DFT results

compound & system & theory & remark & result \\
\hline
diffusion of S along the fcc Rh Σ5 (210)[001] symmetric tilt GB & - & r²SCAN & this method missed its lab check & energy of S in the substitutional position above its ground-state configuration there 0.08 eV; energy of the S–vacancy complex on Rh sites above the most stable S configuration there 0.87 eV; E(S interstitial or interstitialcy) − E(most stable S state there) 0.00 eV \\
S diffusion along the coincidence interface of Rh(111) with TiN(001) & matched at 16:11 surface cells, rotated by 4.3°, TiN strained by 2.4% and -0.8% & GGA-PBEsol & the same calculation in r2SCAN missed its lab check; an idealized interface & energy of S in the substitutional position above its ground-state configuration there 0.00 eV; energy of the S–vacancy complex on Rh sites above the most stable S configuration there 0.35 eV; E(S interstitial or interstitialcy) − E(most stable S state there) 0.87 eV \\
S diffusion along the coincidence interface of Cu(111) with two sheets of 2H-MoS2 & matched at 19:12 surface cells, rotated by 6.6°, MoS2 strained by -0.2% and -0.2% & RPBE+D4 & the same calculation in r2SCAN missed its lab check; an idealized interface & energy of S in the substitutional position above its ground-state configuration there 0.00 eV; energy of the S–vacancy complex on Cu sites above the most stable S configuration there 0.49 eV \\